wurtzite GaN (P63mc), interstitial Fe, charge +2, spin 2, about Cs symmetry, nucleus: Ga with 4 N at 1.89 to 2.06 Å and 1 Fe at 2.52 Å, 2.52 Å from the atom with the most spin, mean of 2 alike by DD-PBE0 on HSE06 geometries (remark: the sign means little, as η is near 1) → nuclear quadrupole coupling constant (NQCC) of gallium-69 34.2 MHz
InGaZnO4 (P2/m), Al on Ga's site next to Zn on Ga's site, Ga and Zn ordered in rows, charge 0, spin 1/2, about Cs symmetry, nucleus: Ga with 5 O at 1.88 to 2.19 Å, 4.06 Å from the atom with the most spin, mean of 2 alike by DFT-HSE06 → nuclear quadrupole coupling constant (NQCC) of gallium-69 11.6 MHz, η_EFG 0.44, spin density integrated over the atom's Voronoi cell 0.000 electrons
beta-Ga2O3, interstitial C, charge +3, spin 1/2, about Cs symmetry, nucleus: Ga with 6 O at 1.92 to 2.10 Å, 4.59 Å from the atom with the most spin by r²SCAN on HSE06 geometries (remark: this charge is never the stable one) → nuclear quadrupole coupling constant (NQCC) of gallium-69 14.1 MHz, spin density integrated over the atom's Voronoi cell 0.002 electrons